| Compound | Symmetry | Case | Functional | Work function [eV] |
|---|---|---|---|---|
| Zr₂MoB₆ | #191 | (10-10) surface, 9.3 Å thick film | DFT-r2SCAN | 4.12 |
| Ti₃Cu | #123 | (110) surface, 8.1 Å thick film | DFT-PBEsol | 4.04 |